According to ωB97X-D3(BJ), the transition state of the gas-phase abstraction Hf(N(CH3)2)4 + CH3 → Hf(CH3NCH2)(N(CH3)2)3 + CH4 (on the doublet potential energy surface) has an unsigned imaginary frequency νi of 1462 cm-1, a total Hirshfeld charge of the reactant 1 fragment of 0.05 e and an excess of spin-up over spin-down electrons on the first reactant's atoms of 0.45.
According to DFT (LDA), a 3-layer stack of α-In2Se3-type Ga2Se3 (fourfold side up) in AcBbA BaCcB CbAaC stacking (sites labeled bottom to top, uppercase for anions and lowercase for cations) (remark: not checked against measurements; rough, as the gap is nearly or fully closed; the LDA lacks long-range dispersion) has a layer-layer binding energy per vdW interface of 10.64 meV/Å².
According to r2SCAN-D4/SMD//B3LYP-D4, Si-O cleavage by aqueous HF/HCl in a Si(OSiH₃)₂(OH)-OH cluster representing SiO₂ (associative alternative to the most favorable pathway found, 1 M etchant as a preformed complex, 3 added explicit waters) (remark: this method missed its lab check) has a Gibbs energy of activation at 25 °C taken as the largest increase from the reactants or any preceding minimum of 58.0 kJ mol⁻¹.
According to G0W0@ωB97X-D3(BJ)//ωB97X-D3(BJ), gaseous ScEt2(NH2) (name: amidodiethylscandium) (remark: not checked against measurements) has a binding energy of occupied level 7, counted from the highest, with levels of like energy grouped of 12.9 eV, a binding energy of occupied level 8, counted from the highest, with levels of like energy grouped of 14.6 eV, a binding energy of occupied level 9, counted from the highest, with levels of like energy grouped of 15.1 eV, a binding energy of occupied level 10, counted from the highest, with levels of like energy grouped of 15.1 eV, a binding energy of occupied level 11, counted from the highest, with levels of like energy grouped of 15.4 eV and a binding energy of occupied level 12, counted from the highest, with levels of like energy grouped of 15.4 eV.
According to DD-PBE0 on HSE06 geometries, the N_O–N_O pair in ferroelectric orthorhombic HfO₂ (charge +1, spin 1/2, on the O site with 3 Hf at a mean 2.10 Å and the O site with 3 Hf at a mean 2.10 Å, about C1 symmetry, nucleus: Hf with 5 O at 2.03 to 2.19 Å and 2 N at 2.05 to 2.19 Å, 2.05 Å from the atom with the most spin) (remark: the electron may be partly the host's own; the isotropic part lacks core polarization) has a ¹⁷⁷Hf isotropic hyperfine parameter a_iso of -13.6 MHz and a ¹⁷⁷Hf anisotropic hyperfine parameter b (A∥ = a + 2b) of 1.45 MHz.
According to DD-r2SCAN, a vacancy of La in rhombohedral LaAlO3 (space group R-3c) (net spin 3 μB at charge 0 and 2 μB at charge -1) (remark: the spin is unsure; from an extrapolated curve; such values missed their lab check) has a Franck–Condon energy EFC in final charge state 0, from the ground-state geometry of initial charge state -1 of 1.08 eV and a Huang–Rhys factor on the q = 0 potential energy surface, starting from the q = -1 structure of 30.
At the LAK on r2SCAN geometries level, an O atom (bonded to 4 In at 2.06 to 2.42 Å) in indium gallium oxide (amorphous, 2 In per 1 Ga) (non-defective cell, melt-quench realization 8) (remark: such values missed their lab check; a learned potential made the glass; the sign means little, as η is near 1) shows a nuclear quadrupole coupling constant C_Q of ¹⁷O of 2.07 MHz.
According to spin-polarized r2SCAN+rVV10 on geometries relaxed without spin, a shorted capacitor of polar (Pca21) Hf0.5Zr0.5O2 (001) between O-ended RuO2(100) electrodes (8 cation planes thick, ordered alloy, rutile RuO2 strained to fit the film, abrupt single-domain model, polarization counted from cubic fluorite, with 1 O added for each outermost cation at its top interface, polarized away from the top interface) (remark: the same calculation in HSE06 missed its lab check; sensitive to spin) has an electron injection barrier at the electrode from which the polarization points away of 3.92 eV, an electron Schottky barrier height with polarization pointing toward the interface of 1.98 eV, a depth of the valence-band maximum below the electrode Fermi level (P away from the interface) of 0.68 eV and a p-type SBH (polarization into the interface) of 2.63 eV.